Computed values

MS2 predicts that a neutral missing Ta atom (v_Ta) (site 2 of 2) in LiAgTa2O6 (#146) (40-atom host supercell) has a total magnetization of the cell of 1 μ_B and a highest spin magnetic moment among all atomic sites of 0.485 μ_B. PBE+D3(BJ) gives a neutral Al interstitial in Al5BP6 (Cm) (36-atom cell) (remark: doubtful) a total magnetization of the cell of 0.224 μ_B and a highest spin magnetic moment among all atomic sites of 0.079 μ_B. PBE+D3(BJ) gives an ultrathin sheet of Sn2ZnO3 (#11) (2-layer) a cleaving energy of 0.17 J m⁻². mBJ predicts that Ag substituting for Cd (site 1 of 2) in MgCdZnO3 (Cm) (25% Ag) has a total magnetization of the cell of 1 μ_B and a highest spin magnetic moment among all atomic sites of 0.372 μ_B. GGA-PBEsol gives a thin film exposing the (0001) face of VSi2 (~8 Å thick, outermost V replaced by W) a density of states within about 0.2 eV of the Fermi energy of 0.565 states/eV per atom. rev-vdW-DF2 predicts that a C54 TiGe2(100) slab (4.9 Å thick film) has a density of states within about 0.2 eV of the Fermi energy of 0.568 states/eV per atom. PET-OMat-S (machine-learned potential) gives a PbSnSeTe(11-20) slab (#160) (8.8 Å thick film) a specific surface energy of 0.19 J m⁻². LDA predicts that a thortveitite-type Mn2V2O7(010) slab (4.3 Å thick film) has a highest spin magnetic moment among all atomic sites of 3.557 μ_B. PET-OMat-S (machine-learned potential) gives a neutral missing Mo atom (v_Mo) (site 2 of 4) in Mo4SSe7 (#156) (supercell size: 36 atoms, reference: pure elements) (remark: doubtful: it includes the strain energy of another functional's geometry) a ΔEf of 4.64 eV. GGA-PBEsol predicts that WMoGe2Si2 (P4mm) has a density of states within about 0.4 eV of the Fermi energy of 0.190 states/eV per atom. GGA-PBEsol gives a neutral Zn-on-Cd antisite (Zn_Cd) (site 1 of 3) in Be2ZnCd3Te6 (#1) (36-atom host supercell) an average displacement of first-nearest-neighbor atoms away from the defect site of -0.136 Å and a greatest distance moved by any host atom of 0.151 Å. r²SCAN gives Cd2STe (#31) a density ρ of 5.332 g/cm3, a ⟨dNN⟩ of 2.620 Å, a cell parameter a of 4.399 Å, a b-axis lattice constant of 8.835 Å, a lattice parameter c of 6.162 Å and an average nearest-neighbor distance around Te (CN = 4) of 2.818 Å. HSE predicts that As incorporated on the O sublattice (As_O) (site 4 of 4) in HfZr2TiO8 (#3) (12.5% As doping) has a theoretical widest gap in the density of states around EF of 1.423 eV and a theoretical E_gap (HOMO-LUMO) of 0.000 eV. GGA-PBE gives a neutral Zr-on-Hg antisite (Zr_Hg) in Zr4CuHg (#123) (24-atom host supercell) an average displacement of first-nearest-neighbor atoms away from the defect site of -0.004 Å and a greatest distance moved by any host atom of 0.045 Å. LDA predicts that a Ge3Si2C(100) slab (#44) (5.5 Å thick film) has a work function of 5.11 eV. GGA-PBEsol predicts that the (11-20) surface of CuTaO3 (R-3c) (10.3 Å film) has an E_vac − E_CBM of 4.52 eV. HSE predicts that Sn incorporated on the Ga sublattice (Sn_Ga) in a sheet of GaSe (1-in-18 replacement) has an E_vac − E_CBM of 3.90 eV. GGA-PBE predicts that the (001) surface of rock-salt HfC (Fm-3m) (20.9 Å film) has a ⟨dNN⟩ of 2.288 Å, a distance between the top and bottom atomic planes of the slab of 18.60 Å and a closest atom–atom distance of 2.218 Å. GGA-PBE gives AgIO3 (#173) a density ρ of 5.222 g/cm3, a ⟨dNN⟩ of 1.970 Å, a cell parameter a of 6.008 Å, a lattice parameter c of 5.754 Å and an average nearest-neighbor distance around Ag (CN = 6) of 2.511 Å. In the lab, AgIO3 (orthorhombic, Pca21) shows a density of 5.89 g/cm³. PET-OMat-S (machine-learned potential) predicts that As incorporated on the Si sublattice (As_Si) in HfCoNiSi2 (#119) (1-in-10 replacement) has an energy of substitution of 0.72 eV. SevenNet-0+D3(BJ) (machine-learned potential) gives a zinc-blende MgSe(110) slab (8.4 Å thick film) a specific surface energy of 0.69 J m⁻². TPSS predicts that Y incorporated on the Nb sublattice (Y_Nb) in NbSi2C3 (#156) (11.1% Y doping) has a density of states within about 0.4 eV of the Fermi energy of 0.304 states/eV per atom. SevenNet-l3i5 (machine-learned potential) predicts that a Na2Au(101) slab (#140) (6.6 Å thick film) has a specific surface energy of 0.17 J m⁻². HSE06@PBE predicts that an ultrathin sheet of SiC (#187) (3-layer) has a valence band maximum below the vacuum level of 5.61 eV. Experiment gives SiC (cubic, F-43m) an ionisation energy of 7 eV (photoemission threshold). GGA-PBE gives a KMo3S3(0001) slab (#176) (4.4 Å thick film) an E_vac − E_CBM of 3.93 eV. MACE-MPA-0 (machine-learned potential) predicts that HfZr2N3 (#164) has a compression modulus of 259 GPa. PET-OMAD-S (machine-learned potential) predicts that a RbInTe2(101) slab (#140) (5.6 Å thick film) has a specific surface energy of 0.12 J m⁻². LDA predicts that a TaNbN2(010) slab (#44) (7.2 Å thick film) has a ⟨dNN⟩ of 2.083 Å, a distance between the top and bottom atomic planes of the slab of 5.694 Å and a closest atom–atom distance of 1.965 Å. GGA-PBEsol predicts that Te incorporated on the Sb sublattice (Te_Sb) in AlSb (#36) (biaxial ε∥ = +0.5% on (11-20), 6.25% Te) has a cell parameter a of 4.349 Å, a b-axis lattice constant of 7.570 Å, a lattice parameter c of 7.196 Å, an average nearest-neighbor distance at the 4-coordinate dopant site of 2.763 Å and a volume change per atom of 0.327 %. LDA gives a SnGe(100) slab (#53) (H-terminated 4.3 Å slab) a valence band maximum below the vacuum level of 5.03 eV. GGA-PBE gives a rutile CrO2(100) slab (11.0 Å thick film) a magnetic moment of 0.67 Bohr magnetons per atom. GGA-PBEsol predicts that the (001) surface of AlTaO4 (P2/c) (4.9 Å film) has a specific surface energy of 1.46 J m⁻².